First-principles data

gaseous IrOF4, name: tetrafluorooxoiridium
functional: B2GP-PLYP-D3(BJ)//ωB97X-D3(BJ)
remark: not checked against measurements
vertical ionization energy: 11.28 eV
adiabatic ionization energy: 11.08 eV
vertical electron affinity: 3.66 eV
adiabatic electron affinity: 4.46 eV
anion vertical detachment energy: 5.15 eV

β-Si3N4(0001) slab carrying 6.0 OH and 6.0 NH surface groups per nm², inhibitor layer of trimethoxy(propyl)silane (bound by Si(nPr)(OMe)3 + H* → SiC5H13O2* + CH4O), 1.50 nm² supercell, coverage of 0.7 molecules/nm²
functional: r²SCAN+rVV10
remark: the slab has a lower form; this layer may not form
fraction of the surface covered by the molecules' van der Waals spheres: 0.33
diameter of the widest opening: 8.5 Å
mean height of the molecules' top atoms above the surface: 3.6 Å

monoclinic As2Se3, Cu on the As site (CuAs), 4e Wyckoff site, 3 Se neighbours, mean distance 2.43 Å
functional: DD-RSH-CAM
remark: this method missed its lab check
highest stable charge: 2 e
lowest stable charge: -2 e

Ge (Fd-3m) with P on 0.463% of the Ge sites (2.0×10²⁰ cm⁻³), periodic array of neutral dopants, at the undoped r2SCAN lattice, no spin-orbit coupling, conduction band edge taken at L
functional: r2SCAN meta-GGA
remark: not checked against measurements; the sampled k-points may miss some valleys
Fermi level above the conduction band edge (undoped host with as many electrons in jellium): 0.211 eV

amorphous InGaZnO4 with one O atom replaced by N, where the removed O had bonds to Zn (1.97 Å), Ga (2.01 Å) and In (2.11 and 2.54 Å)
functional: HSE06 (relaxed in HSE06)
remark: a learned potential made the glass; not checked against measurements, and a related check on crystals missed; one site in one model
effective correlation energy U: 0.21 eV

reaction Rh(acac)3(g) + 9 NH3(g) → Rh(s) + 9 HCN(g) + 6 CO(g) + 39/2 H2(g), acac: acetylacetonate
functional: r²SCAN+rVV10//rev-vdW-DF2
remark: this method missed its lab check, putting depositions too far uphill
electronic reaction energy: 32.05 eV
reaction free energy with each gas at 1 bar (200 °C): 10.98 eV
reaction free energy with each gas at 1 bar (300 °C): 7.60 eV
reaction free energy with each gas at 1 bar (400 °C): 4.19 eV

amorphous InGaZnO_x (In/Ga/Zn molar ratio 3/1/1), In atom (bonded to 6 O; 3.43 Å from the defect) at an O vacancy (charge +2; the missing O was bonded to 3 In; nearest metals In at 2.2 Å, In at 2.2 Å, In at 2.7 Å, In at 3.4 Å and In at 3.6 Å)
functional: r2SCAN meta-GGA
remark: such values missed their lab check, which had only other elements; a learned potential made the glass; includes a lasting rearrangement of the glass
quadrupole coupling C_Q of ¹¹⁵In: 167 MHz
field-gradient asymmetry η: 0.81

gas-phase dissociation GaMe2(NMe3) → GaMe2 + NMe3
functional: B2GP-PLYP-D3(BJ)//ωB97X-D3(BJ)
remark: not checked against measurements
bond dissociation energy at 0 K: 0.80 eV

unsupported (011) nanosheet comprising 8 cationic layers of orthorhombic Pca21-HfO2, ε_biaxial = +3%, bare slab, polar axis ∥ [001], +/− faces defined by as-cut P
functional: r²SCAN+rVV10
remark: not checked against measurements
energy of the equally strained crystal that it was cut from relative to the bulk monoclinic (P21/c) phase without strain: 113.9 meV per cation

AlN (wurtzite), Lu content 16.7% of cation sites, (0001) film, equibiaxial strain +3%, one SQS realization (Al40Lu8N48), lowest unconstrained path found for polarization switching in 48 f.u.
functional: r²SCAN+rVV10
volume per cation site (at the transition state): 23.29 Å³
c/a ratio (at the transition state): 1.492
theoretical band gap (at the transition state): 3.33 eV

sinoite (Si2N2O), Ge interstitial defect (Ge_i), in the lowest-energy configuration along its migration path
functional: DFT (PBEsol)
remark: not checked against measurements
lowest principal value of the elastic dipole (positive if it expands the crystal) (charge +2, Fermi level at the valence band top): -5.5 eV
middle principal value of the elastic dipole (positive if it expands the crystal) (charge +2, Fermi level at the valence band top): -3.0 eV
highest principal value of the elastic dipole (positive if it expands the crystal) (charge +2, Fermi level at the valence band top): 2.0 eV

alpha-quartz SiO2 [P3221, No. 154], defect pair of a vacancy on the O sublattice and C on the Si site (VO–CSi), charge -1, spin 1/2, about C1 symmetry, nucleus: Si with 5 O at 1.64 to 1.88 Å, 2.79 Å from the atom with the most spin
functional: DD-PBE0 on HSE06 geometries
net spin on the atom (in its Voronoi cell): 0.016 electrons